Calculated properties

formula; case; method; remark; result
clean Ru(0001); "reaction HfCp(NMe2)3 → C11H22HfN3* + H* (by C-H scission; HfCp(NMe2)3 = (cyclopentadienyl)tris(dimethylamido)hafnium) at a full inhibitor layer of HCOOH (bound by HCOOH → CHO2* + ½ H2; 7.6 per nm²), less one molecule per cell,, at a gas pressure of 10 Pa, in a 1.57 nm² simulation cell"; transition-state theory on rev-vdW-DF2//r²SCAN+rVV10; "not checked against measurements; a product has no bond to the surface, and might desorb; an unconfirmed saddle; the inhibitors move aside, over an unknown barrier; with estimated vibrations"; log10 of the backward rate constant (s⁻¹) at 250 °C 11.6
Si-doped Σ5 (210)[001] symmetric tilt grain boundary of bcc Mo; solute concentration at the boundary of 1 atom/0.89 nm²; r2SCAN; not checked against measurements; segregation energy to the free surface, referenced to a substitutional solute in bulk Mo, most favourable site on either fracture surface (negative favours segregation) -1.77 eV